rVV10 gives Sr<sub>2</sub>SeI<sub>2</sub> (R-3m, no. 166) (same cell size and shape as Sr<sub>2</sub>TeI<sub>2</sub>) a B<sub>0</sub> of 10 GPa.
r2SCAN gives NaCaSbCl6 (P312) a B<sub>0</sub> of 21 GPa.
EAM (force field) predicts that Fe<sub>2</sub>CoPd<sub>3</sub>Ni<sub>2</sub> (R3m, no. 160) has a B<sub>0</sub> of 160 GPa.
PBEsol gives Sr<sub>3</sub>Hg<sub>2</sub>P<sub>4</sub> (C2/m, no. 12) (same cell size and shape as Sr<sub>3</sub>Zn<sub>2</sub>P<sub>4</sub>) a B<sub>0</sub> of 78 GPa.
r2SCAN gives CrMnPt<sub>4</sub>Al<sub>2</sub> (P4/mmm, no. 123) (remark: not the ground state) a B<sub>0</sub> of 194 GPa.
PET-OMat-S (machine-learned potential) gives NaInMoF<sub>6</sub> (P312, no. 149) (same cell size and shape as NaInTiF<sub>6</sub>) a B<sub>0</sub> of 26 GPa.
HSE06 predicts that MgPd2Ag (Fm-3m) has a B<sub>0</sub> of 113 GPa.
PBEsol predicts that Na<sub>5</sub>AuAs<sub>2</sub> (R-3m, no. 166) has a B<sub>0</sub> of 29 GPa.
vdW-DF3-opt1 predicts that Ba<sub>2</sub>HgMoO<sub>6</sub> (Fm-3m, no. 225) has a B<sub>0</sub> of 127 GPa.
PET-MAD-S 1.6 (machine-learned potential) predicts that MgPd<sub>5</sub>Ga<sub>2</sub> (I4/mmm, no. 139) (same cell size and shape as MgPd<sub>5</sub>Cd<sub>2</sub>) has a B<sub>0</sub> of 85 GPa.
PBEsol gives CuAg (P21/m) a B<sub>0</sub> of 138 GPa.
r2SCAN predicts that Ru<sub>2</sub>NiSnSi<sub>2</sub> (P4/mmm, no. 123) has a B<sub>0</sub> of 200 GPa.